DFT results

| Crystal | Symmetry | Functional | Remark | Heat of formation [eV atom⁻¹] |
|---|---|---|---|---|
| Cd2Hg3ZnTe6 | Cm, No. 8 | DFT (LDA) | - | -0.24 |
| HfZr2N3 | P-3m1, No. 164 | DFT (r2SCAN) | doubtful: it includes the strain energy of another functional's geometry | -1.99 |
| In4AlAs4Sb | I-4, No. 82 | PBE+D3(BJ) | - | -0.18 |
| Mg5ZnO6 | C2/m, No. 12 | DFT (LDA) | doubtful: it includes the strain energy of another functional's geometry | -2.63 |
| TiVSi2 | Immm, No. 71 | DFT (PBEsol) | - | -0.49 |
| Cs2ZnBr4 | Pnma, No. 62 | SevenNet-0 (machine-learned potential) | - | -1.60 |
| Hf2ZrTiN4Br4 | Fmm2 | r²SCAN+D3(BJ) | - | -1.97 |
| ZnGeO3 | Cm, No. 8 | DFT (PBE) | doubtful: it includes the strain energy of another functional's geometry | -1.40 |